DFT results

A15 Nb₃Ir by r²SCAN => formation energy -0.50 eV per atom
Pt₂Pd₅ in No. 12, +2% equibiaxial strain in (001) by r²SCAN => density of states within about 0.2 eV of the Fermi level 1.870 states/eV per atom, energy relative to the unstrained cell 6.544 meV/atom, mean in-plane stress, positive in tension 3.286 GPa
scheelite-type SrZnF₄, +0.5% equibiaxial strain in (100) by HSE06 => onset of strong absorption (10 per μm) 8.432 eV, reflectance at 589 nm 3.174 %, refractive index at 589 nm 1.434, extinction coefficient at 589 nm 0.000, refractive index at 193 nm 1.520, extinction coefficient at 193 nm 0.000; vs experimental value: unstrained SrZnF4 (I41/a): refractive index = 1.455 (at 589 nm, mean index of uniaxial crystal)
Ti₁₀ON in No. 2, +2% [001] uniaxial strain by r²SCAN => lattice constant a 5.071 Å, lattice constant b 5.563 Å, lattice constant c 7.727 Å, density 4.670 g/cm³, mean distance to the nearest neighbour 2.068 Å, shortest distance from Ti to its first shell of neighbours 2.055 Å
NiTe₂O₆F₂ in No. 147, using the PtTe₂O₆F₂ cell parameters by r2SCAN+rVV10 => largest spin moment on one atom 1.656 μB
MgNi₈ in No. 139 by SCAN+rVV10 => magnetic moment 0.53 μB per atom
BaSn₆ in No. 63 by r²SCAN => formation energy -0.24 eV per atom
Sc₂InO in No. 166 by r²SCAN => volume 16.8 Å³ per atom